{"compound": "CaMg2Sb2", "space_group": "P-3m1", "method": "PBEsol", "calculated band gap [eV]": 0.68}